According to a learned potential, in random cells that it relaxed and DFT didn't, LiIr (R3m) (pair: Ir Li) has a MLIP ordering energy (MLIP-relaxed cells, no DFT relaxation) of 192 meV/atom.